Simulation summary

With AM05, we obtain for Ba3FeTaNbO9 (P3m1) a net magnetic moment of 0.27 μB/atom.

With r2SCAN+rVV10, we obtain for Mn6Ge2P (10-10) (P-62m) (d_slab = 5.5 Å) a net magnetic moment of 2.30 μB/atom.